## TiMoSiGe (Pmm2)
DFT-PBEsol results
lowest optical phonon at the zone centre (negative if imaginary): 81.00 cm⁻¹
electron-phonon coupling constant λ: 0.326
electrons' mean free path at 300 K: 7.605 nm

## Al7P4As3 (R3m)
PET-OMAD-S (machine-learned potential) results
lowest optical phonon at the zone centre (negative if imaginary): 43.21 cm⁻¹

## Sr3In2O5Se (P4/mmm)
DFT-HSE06 results
lowest optical phonon at the zone centre (negative if imaginary): -84.39 cm⁻¹

## Hf3PtS3Se5 (P3m1), +1% (0001) biaxial strain
rVV10 results
lowest optical phonon at the zone centre (negative if imaginary): 16.51 cm⁻¹

## Ga3BNAs3 (Pmm2)
DFT-r2SCAN results
lowest optical phonon at the zone centre (negative if imaginary): 70.37 cm⁻¹

## Pb2O3 (P2_1/c), P = 16 GPa
DFT-PBEsol results
lowest optical phonon at the zone centre (negative if imaginary): 48.40 cm⁻¹

## Pb2CdSnS4 (R-3m)
DFT-PBEsol results
lowest optical phonon at the zone centre (negative if imaginary): 41.91 cm⁻¹

## MgAcSiBr (R-3m), lattice fixed to that of MgAcGeBr
HSE06+D3(BJ) results
lowest optical phonon at the zone centre (negative if imaginary): 38.96 cm⁻¹

## V3Cu2 (I4/mmm), P = 6 GPa
PET-MAD-S 1.6 (machine-learned potential) results
lowest optical phonon at the zone centre (negative if imaginary): 153.8 cm⁻¹

## ordered In0.5Ga0.5P (Pmn2_1)
DFT-r2SCAN results
lowest optical phonon at the zone centre (negative if imaginary): 56.72 cm⁻¹
mean lattice thermal conductivity at 300 K: 42.71 W/(m K)
mean lattice thermal conductivity at 300 K with a single isotope of each element: 43.74 W/(m K)

## YGaAl2N4 (Pmm2), uniaxial strain ε = +2.4% along [010]
MACE-MPA-0+D3(BJ) (machine-learned potential) results
lowest optical phonon at the zone centre (negative if imaginary): 108.5 cm⁻¹

## Ca3LaFe4C4 (I4mm), -1.5% (100) biaxial strain
SevenNet-0 (machine-learned potential) results
lowest optical phonon at the zone centre (negative if imaginary): 64.94 cm⁻¹

## Ni2In3 (P-3m1), uniaxial strain ε = -1.6% along [11-20]
DFT-PBEsol results
lowest optical phonon at the zone centre (negative if imaginary): 110.0 cm⁻¹

## TaVTi4Ga2 (I4/mmm)
DFT-PBEsol results
lowest optical phonon at the zone centre (negative if imaginary): 78.75 cm⁻¹

## Ba4As2HBr (R-3m), -1.5% (0001) biaxial strain
r2SCAN+D4 results
lowest optical phonon at the zone centre (negative if imaginary): 33.13 cm⁻¹
mean electronic relative permittivity: 5.841
long-wavelength refractive index (mean over directions): 2.417

## BaAgBi (P63/mmc)
PET-OMAD-S (machine-learned potential) results
lowest optical phonon at the zone centre (negative if imaginary): 28.52 cm⁻¹

## Y2In (P6_3/mmc)
DFT-HSE06 results
lowest optical phonon at the zone centre (negative if imaginary): 66.55 cm⁻¹

## ordered Mg1.5Zn0.5TiO4 (R-3m)
DFT-r2SCAN results
lowest optical phonon at the zone centre (negative if imaginary): 145.0 cm⁻¹
mean electronic relative permittivity: 3.831
long-wavelength refractive index (mean over directions): 1.957
birefringence (extraordinary less ordinary index): -0.063

## LaAgCdP2 (P3m1)
PET-OMat-S (machine-learned potential) results
lowest optical phonon at the zone centre (negative if imaginary): 67.59 cm⁻¹

## In2SnS (I-42d), +0.75% biaxial strain in the (001) plane
PET-OMat-S (machine-learned potential) results
lowest optical phonon at the zone centre (negative if imaginary): 33.64 cm⁻¹

## LuNbGe4 (Amm2), lattice fixed to that of LuHfGe4
PET-OMAD-S (machine-learned potential) results
lowest optical phonon at the zone centre (negative if imaginary): 75.16 cm⁻¹

## YSi2 (P6/mmm)
PBEsol+U results
lowest optical phonon at the zone centre (negative if imaginary): 136.8 cm⁻¹

## MgGeP2 (I-42d), +0.75% shear strain between [100] and [001]
LC-ωPBE+SOC results
lowest optical phonon at the zone centre (negative if imaginary): 126.8 cm⁻¹

## ordered CuHgGaTe0.5S2.5 (P1), lattice fixed to that of Cu2Hg2In2TeS5
DFT-r2SCAN results
lowest optical phonon at the zone centre (negative if imaginary): 27.22 cm⁻¹